First-principles data

Within r2SCAN, W2Be2C3 (space group P63/mmc) (partner: Ti(0001), face: (0 0 1)) is found to have a work of adhesion W_ad on Ti(0001) (r2SCAN) of 3.32 J m⁻² and a wetting ratio W_ad/2γ with Ti(0001) (r²SCAN) of 0.75.